Calculated properties

1. Sc₆O (P3̄1m), uniaxially strained by -4.5% along [0001]: GGA-PBEsol DOS within ~0.2 eV of EF 1.352 states/eV per atom, E_strain 15.34 meV per atom, σ (uniaxial, tension positive) -5.531 GPa
2. Li₂KPO₃S (Cm): GGA-PBEsol θD from elastic constants 430.7 K
3. NiCoIr₁₀ (I4/mmm): AM05 DOS within ~0.4 eV of EF 1.119 states/eV per atom, spin polarization near the Fermi level -9.73 %, maximum atom-resolved spin moment 1.402 Bohr magnetons
4. PtNa₂I₆ (R3̄), uniaxially strained by -3% along [112̄0]: PET-OMat-S+D3(BJ) (machine-learned potential) atomic volume 33 Å³ per atom
5. Ni₆CuNb (Cmmm), (001) in-plane biaxial strain of -1%: r²SCAN atomic volume 11 Å³ per atom
6. Al₅Co₂Ru₃ (P4/mmm): mBEEF (remark: doubtful: the k-mesh, or the interpolation on it, may be too coarse) DOS within ~0.2 eV of EF 0.537 states/eV per atom
7. AlCu₂Ti (F4̄3m): HSE DOS within ~0.2 eV of EF 0.444 states/eV per atom, average vF 4.602 10⁵ m/s
8. MgMn₄Nb (F4̄3m): GGA-PBEsol DOS within ~0.2 eV of EF 1.286 states/eV per atom, spin polarization near the Fermi level 33.93 %, Voigt–Reuss–Hill shear modulus 66.79 GPa, E_VRH 181.4 GPa, elastic stiffness constant C11 296.2 GPa, elastic stiffness constant C12 170.5 GPa
9. ordered Ba₀.₅Sr₀.₂₅Ca₀.₂₅ (Cmmm): GGA-PBEsol bulk resistivity at room temperature 44 μΩ-cm
10. NiYAs (P6₃mc), cell parameters taken from YPdAs: r²SCAN (remark: without LO-TO splitting) maximum zone-center phonon frequency (no LO-TO splitting) 191 cm^-1
11. LuO₃ (Cmcm), biaxially strained by +2% in the (001) plane, cell otherwise fixed: AM05 DOS within ~0.2 eV of EF 1.124 states/eV per atom
12. Cu₇Ru (Fm3̄m): vdW-DF-cx atomic volume 12 Å³ per atom